Calculated properties

monoclinic Ga4AlP2N3 (Cm, #8) | DFT (r2SCAN) | harmonic mean of the directional hole effective masses 0.425 m_e
monoclinic WMoS2Se2 (Pm, #6), 2D sheet, layer count 1 | DFT-LDA (remark: doubtful) | harmonic mean of the directional hole effective masses 0.586 m_e
cubic trimagnesium diphosphide (Pn-3m, #224) | DFT (PBE) | harmonic mean of the directional hole effective masses 0.634 m_e
orthorhombic NaSbSeTe (Pmn21, #31) | PBE+D3(BJ) (remark: doubtful: the gap is so narrow that the bands may be inverted) | harmonic mean of the directional hole effective masses 0.055 m_e
rhombohedral ZnCd3TeSe3 (R3m, #160) | DFT-LDA | harmonic mean of the directional hole effective masses 0.139 m_e | isotropic shear modulus μ (Hill approximation) 18.49 GPa | E_VRH 50.07 GPa | highest zone-center phonon frequency of the computed cell 199.2 cm^-1 | energy relative to the composition-weighted average of ZnCd3Te4 and ZnCd3Se4 in their P-43m forms 12.53 meV per atom
Cs4Pb4Br11Cl (Pm) | MS2 | harmonic mean of the directional hole effective masses 1.610 m_e
rhombohedral Zn2ScGa3O8 (R-3m, #166) | DFT (PBEsol) | harmonic mean of the directional hole effective masses 1.532 m_e
InAl4Sb5 (R3m) | DFT (PBEsol) | harmonic mean of the directional hole effective masses 0.159 m_e
orthorhombic Mg4AsBrCl4 (Amm2, #38) | DFT (PBEsol) (remark: doubtful) | harmonic mean of the directional hole effective masses 4.451 m_e
Li2CuMo2O8 (P-1) | DFT (PBE) | harmonic mean of the directional hole effective masses 2.624 m_e | isotropic shear modulus μ (Hill approximation) 35.20 GPa | E_VRH 85.94 GPa | highest zone-center phonon frequency of the computed cell 854.6 cm^-1 | maximum local spin moment 0.581 μ_B | Poisson's ratio νH in the Hill approximation 0.221
In3GaSe4 (Pm), sheet, 1 layer | PBE+D3(BJ) (remark: doubtful) | harmonic mean of the directional hole effective masses 6.526 m_e
monoclinic CdMg3ZnO5 (Cm, #8) | DFT (PBE) (remark: doubtful) | harmonic mean of the directional hole effective masses 2.103 m_e
rhombohedral GeSb2S2Te2 (R3m, #160) | r2SCAN+rVV10 | harmonic mean of the directional hole effective masses 0.688 m_e
bulk Janus 3R-MoSSe | DFT-LDA | harmonic mean of the directional hole effective masses 0.740 m_e
orthorhombic Rb2HfI3Cl3 (Fmm2, #42) | DFT (PBE) (remark: doubtful) | harmonic mean of the directional hole effective masses 0.790 m_e
monoclinic Na2LiRh3O6 (C2/m, #12) | DFT (PBE) (remark: doubtful) | harmonic mean of the directional hole effective masses 3.917 m_e
ScIn3O6 (R3) | DFT (PBE) (remark: doubtful) | harmonic mean of the directional hole effective masses 2.012 m_e
monoclinic Ge3SnSi2N8 (Pm, #6) | DFT (r2SCAN) (remark: doubtful) | harmonic mean of the directional hole effective masses 1.819 m_e
orthorhombic CsRb3K2Br6 (Cmmm, #65) | DFT (PBE) (remark: doubtful) | harmonic mean of the directional hole effective masses 1.302 m_e
orthorhombic SrCaC2O6 (Pmc21, #26) | DFT (PBE) (remark: doubtful) | harmonic mean of the directional hole effective masses 4.162 m_e
tetragonal Ba3PbTi4O12 (I4mm, #107) | DFT (PBE) (remark: doubtful) | harmonic mean of the directional hole effective masses 1.373 m_e
monoclinic ordered MoS1.5Se0.5 (Pm, #6), 2D sheet, layer count 1 | DFT-LDA | harmonic mean of the directional hole effective masses 0.416 m_e
ZrNCl (R-3m), sheet, 2 layers | DFT (r2SCAN) | harmonic mean of the directional hole effective masses 1.374 m_e
tetragonal CaPbHfTiO6 (I-4, #82) | LDA+U | harmonic mean of the directional hole effective masses 1.429 m_e
orthorhombic Cd2Zn3Se4Te (Imm2, #44) | DFT (PBE) (remark: doubtful) | harmonic mean of the directional hole effective masses 0.177 m_e
triclinic Sn3Se2S4 (P-1, #2), 2D sheet, layer count 1 | PBEsol+D3 | harmonic mean of the directional hole effective masses 0.426 m_e
rucklidgeite (PbBi2Te4) (R-3m, #166) | optB86b-vdW | harmonic mean of the directional hole effective masses 0.186 m_e
HgSbSe3, 2D sheet | GLLB-SC | harmonic mean of the directional hole effective masses 0.412 m_e
trigonal Cu6Br5Cl (P31m, #157) | DFT-LDA | harmonic mean of the directional hole effective masses 0.641 m_e | isotropic shear modulus μ (Hill approximation) 10.15 GPa | E_VRH 28.90 GPa | highest zone-center phonon frequency of the computed cell 270.2 cm^-1 | energy relative to the composition-weighted average of CuCl and CuBr in their P63mc forms 1.303 meV per atom | Poisson's ratio νH in the Hill approximation 0.423
orthorhombic Ba2SrHfTi2O9 (Cmmm, #65) | DFT (r2SCAN) (remark: doubtful) | harmonic mean of the directional hole effective masses 1.246 m_e
monoclinic AlIn2P2As (Cm, #8) | PBE+D3 | harmonic mean of the directional hole effective masses 0.147 m_e | energy relative to the composition-weighted average of In3P2As and Al3P2As in their Cm forms 15.80 meV per atom
tetragonal InGaAl2Sb4 (I-42m, #121) | DFT (PBE) | harmonic mean of the directional hole effective masses 0.073 m_e | isotropic shear modulus μ (Hill approximation) 26.65 GPa | E_VRH 67.02 GPa | highest zone-center phonon frequency of the computed cell 307.6 cm^-1 | energy relative to the composition-weighted average of InAlSb2 and GaAlSb2 in their P-4m2 forms -0.546 meV per atom | Poisson's ratio νH in the Hill approximation 0.257